Calculated properties

According to SCAN+rVV10, the (110) surface of SnPtO4 [I41md] (11.6 Å film) (remark: doubtful: it includes the strain energy of another functional's geometry) has a surface energy of 1.98 J/m2.